First-principles data

AlMg<sub>2</sub>NaSe<sub>4</sub> (I-42m)
functional: PBEsol
cell volume per atom: 26.1 Å³/atom

GeSi5 (P2/c), (001) surface, 12.3 Å film, hydrogen-capped
functional: PBEsol
computed bandgap: 1.05 eV

HfTiSe4 (C2/m), sheet, 1 layer
functional: PET-OMAD-S (machine-learned potential)
remark: doubtful: it includes the strain energy of another functional's geometry
formation energy from the elements: -1.19 eV/atom

RuZr<sub>3</sub>O(110) (Cmcm), 6.3 Å thin film
functional: r2SCAN
DOS near E<sub>F</sub> (about ±0.2 eV): 0.403 states/eV per atom